Simulation summary

When a free-standing (-111) film of 6 cation layers cut from monoclinic (P21/c) ZrO2 (with 2 H2O taken up on each face, doped with 1 Al for Zr and 1 interstitial H per 44 Å² cell, dopants in the middle layers) is calculated with one-shot HSE06 on r2SCAN+rVV10 orbitals and geometries (remark: not checked against measurements), the solution energy (taking up corundum and H2O and giving off monoclinic ZrO2) is 1.200 eV per Al.